Calculated properties

PET-OMat-S (machine-learned potential) gives InN (space group P63/mmc) an E − EWZ of 374.8 meV per atom. MACE-MPA-0 (machine-learned potential) predicts that AlN (space group P-6m2, hexagonal) has an E − EWZ of 750.7 meV per atom. PBE predicts that BN (space group P63/mmc, hexagonal) (remark: doubtful: it includes the strain energy of another functional's geometry) has an E − EWZ of 1749 meV per atom. GFN1-xTB (tight binding) predicts that GaN (space group P63/mmc) has an E − EWZ of 429.7 meV per atom. PET-MAD-S 1.6 (machine-learned potential) predicts that GaP (space group P63/mmc) has an E − EWZ of 527.6 meV per atom. LDA (VWN) predicts that ZnO (space group P63/mmc, hexagonal) (remark: doubtful: it includes the strain energy of another functional's geometry) has an E − EWZ of 294.6 meV per atom.